r²SCAN gives Sr2SnSe3F2 (space group Pnma) an averaged Sr self-IFC of 77 N/m, an averaged Sn self-IFC of 203 N/m, an averaged Se self-IFC of 104 N/m and an averaged F self-IFC of 57 N/m.
r²SCAN gives half-Heusler NbFeSb an averaged Nb self-IFC of 220 N/m, an averaged Fe self-IFC of 227 N/m and an averaged Sb self-IFC of 227 N/m.
r²SCAN predicts that Ca2ZnAsP (space group Cmc21) has an averaged Ca self-IFC of 82 N/m, an averaged Zn self-IFC of 82 N/m, an averaged As self-IFC of 106 N/m and an averaged P self-IFC of 117 N/m.
r²SCAN+rVV10 gives Zn2P2S6 (space group C2/m) an averaged Zn self-IFC of 53 N/m, an averaged P self-IFC of 380 N/m and an averaged S self-IFC of 155 N/m.
r²SCAN gives TbPS (space group Pnma) an averaged Tb self-IFC of 139 N/m, an averaged P self-IFC of 153 N/m and an averaged S self-IFC of 128 N/m.
r²SCAN+U predicts that Sm2Co(SO4)2(TeO3)2 (space group P-1) has an averaged Sm self-IFC of 211 N/m, an averaged Co self-IFC of 189 N/m, an averaged Te self-IFC of 489 N/m, an averaged S self-IFC of 1229 N/m and an averaged O self-IFC of 300 N/m.
r²SCAN predicts that LaRuSi2 (space group P21/m) has an averaged La self-IFC of 123 N/m, an averaged Ru self-IFC of 223 N/m and an averaged Si self-IFC of 149 N/m.
r²SCAN+U predicts that Sr4MnTiO8 (space group Cmmm) has an averaged Sr self-IFC of 126 N/m, an averaged Mn self-IFC of 441 N/m, an averaged Ti self-IFC of 335 N/m and an averaged O self-IFC of 170 N/m.
r²SCAN predicts that TlCr3S5 (space group C2/m) has an averaged Tl self-IFC of 21 N/m, an averaged Cr self-IFC of 183 N/m and an averaged S self-IFC of 140 N/m.
r²SCAN predicts that Dy3S2Cl5 (space group Pnma) has an averaged Dy self-IFC of 134 N/m, an averaged S self-IFC of 130 N/m and an averaged Cl self-IFC of 68 N/m.
r²SCAN predicts that Dion–Jacobson layered perovskite CsBiNb2O7 has an averaged Cs self-IFC of 36 N/m, an averaged Bi self-IFC of 189 N/m, an averaged Nb self-IFC of 541 N/m and an averaged O self-IFC of 201 N/m.
r²SCAN+U gives Ni3(AsO4)2 (space group P-1) an averaged Ni self-IFC of 184 N/m, an averaged As self-IFC of 734 N/m and an averaged O self-IFC of 268 N/m.
r²SCAN+rVV10 predicts that Cs3GaSe3 (space group P21/c) has an averaged Cs self-IFC of 28 N/m, an averaged Ga self-IFC of 150 N/m and an averaged Se self-IFC of 81 N/m.
r²SCAN+rVV10 gives CaB2N2H10 (space group C2) an averaged Ca self-IFC of 104 N/m, an averaged B self-IFC of 495 N/m, an averaged N self-IFC of 684 N/m and an averaged H self-IFC of 191 N/m.
r²SCAN predicts that AgRhGeS4 (space group Imma) has an averaged Ag self-IFC of 70 N/m, an averaged Rh self-IFC of 291 N/m, an averaged Ge self-IFC of 151 N/m and an averaged S self-IFC of 168 N/m.
r²SCAN+rVV10 predicts that TlTmTe2 (space group R-3m) has an averaged Tl self-IFC of 25 N/m, an averaged Tm self-IFC of 96 N/m and an averaged Te self-IFC of 77 N/m.
r²SCAN+rVV10 gives monoclinic GeP (space group C2/m) an averaged Ge self-IFC of 211 N/m and an averaged P self-IFC of 169 N/m.
r²SCAN gives B2 CoGa (space group Pm-3m) an averaged Co self-IFC of 145 N/m and an averaged Ga self-IFC of 162 N/m.
r²SCAN predicts that In(SeO3)(OH) (space group P-1) has an averaged In self-IFC of 267 N/m, an averaged H self-IFC of 274 N/m, an averaged Se self-IFC of 546 N/m and an averaged O self-IFC of 274 N/m.
r²SCAN predicts that Y4C7 (space group P2_1/c) has an averaged Y self-IFC of 166 N/m and an averaged C self-IFC of 412 N/m.
r²SCAN gives Zr3Ta2C5 (space group R-3m) an averaged Zr self-IFC of 277 N/m, an averaged Ta self-IFC of 230 N/m and an averaged C self-IFC of 225 N/m.
r²SCAN gives half-Heusler LuNiSb (space group F-43m) an averaged Lu self-IFC of 152 N/m, an averaged Ni self-IFC of 108 N/m and an averaged Sb self-IFC of 155 N/m.
r²SCAN gives β-PbO2 (space group P4_2/mnm) an averaged Pb self-IFC of 292 N/m and an averaged O self-IFC of 162 N/m.
r²SCAN predicts that CuInZrS3 (space group P2_1/m) has an averaged Cu self-IFC of 74 N/m, an averaged In self-IFC of 16 N/m, an averaged Zr self-IFC of 162 N/m and an averaged S self-IFC of 113 N/m.